At the DFT (LDA) level, hafnium substituting for niobium (4-fold site) in tetragonal Ba$_2$Nb$_5$O$_9$ (P4/mmm) (20% Hf doping) shows a near-Fermi-level density of states (DOS, window half-width ≈ 0.4 eV) of 0.279 states/eV per atom.

According to HSEsol, molybdenum substituting for titanium (site 3 of 3) in monoclinic MgTi$_5$N$_6$ (C2/m) (site fraction 1/15) has a near-Fermi-level density of states (DOS, window half-width ≈ 0.4 eV) of 0.222 states/eV per atom.

According to SOGGA, tetragonal La$_3$Rh$_2$C$_2$N$_3$ (I4/mmm) has a near-Fermi-level density of states (DOS, window half-width ≈ 0.4 eV) of 0.297 states/eV per atom.

At the WC level, Sr substituting for La in La2CuO4 (Cmce) (1 in 8) shows a near-Fermi-level density of states (DOS, window half-width ≈ 0.4 eV) of 0.188 states/eV per atom.